First-principles data

ordered Sc$_{0.5}$In$_{0.5}$N(11$\bar{2}$0) surface [R$\bar{3}$m], 9.9 Å thin film; r²SCAN (remark: doubtful: it includes the strain energy of another functional's geometry); surface energy σ 2.25 J/m^2
Sc2O3 [R-3c], (10-11) surface, 6.6 Å film; GGA-PBEsol; calculated energy band gap 4.44 eV; vs observed: bulk Sc2O3 (Ia-3): band gap 5.9 eV (single crystal)
Rb$_{2}$SnBr$_{3}$Cl$_{3}$ [Fmm2]; r²SCAN+D3(BJ)-ATM; Γ-point frequency of the computational cell's topmost phonon branch 299.0 cm-1
ScHO$_{2}$ [Cmc2$_{1}$], 2D form, number of layers: 3; HSE; calculated direct gap E$_{g}$,dir 5.459 eV
ordered Al$_{0.25}$In$_{0.75}$N [P$\bar{4}$3m], Fe-for-Al substitution, on 1 of 4 sublattice sites; GGA-PBEsol; substitution energy E$_{sub}$ 3.68 eV
ordered Cd$_{0.75}$Zn$_{0.25}$Se$_{0.25}$S$_{0.25}$Te$_{0.5}$ [Cm]; PET-MAD-S 1.6 (machine-learned potential); enthalpy of formation -0.67 eV atom⁻¹
Li$_{2}$AgSn intermetallic [F$\bar{4}$3m], neutral missing Li atom (next to 4 Ag and 4 Li), vs. pure elements, 32 atoms/cell; GGA-PBE; E$_{form}$ 1.26 eV
ordered SnS$_{1.5}$Te$_{0.25}$Se$_{0.25}$ [R3m]; B3LYP (remark: doubtful: it includes the strain energy of another functional's geometry); ΔE$_{mix}$ vs. R$\bar{3}$m Sn$_{2}$S$_{3}$Se and R$\bar{3}$m Sn$_{2}$S$_{3}$Te 4.043 meV atom⁻¹
B2 NiMn(110) surface [Pm$\bar{3}$m], 8.1 Å thin film; vdW-DF2; calculated energy band gap 0.00 eV; vs observed: bulk NiMn (L1_0, P4/mmm): band gap 0 eV (a metal, no gap)
aluminum nitride AlN, neutral interstitial Al, 36-site supercell, μ_Al at the Al-rich limit; MACE-MPA-0 (machine-learned potential); E$_{form}$ 7.10 eV
ordered Hf$_{0.5}$Zr$_{0.5}$O$_{2}$ [I4$_{1}$/a]; GGA-PBE (remark: doubtful); m$_{h}$* (harmonic average over directions) 1.587 m₀
CSi3 [P-4m2]; GFN1-xTB (tight binding); average DOS within approximately ±0.4 eV of the Fermi level 0.111 states/eV per atom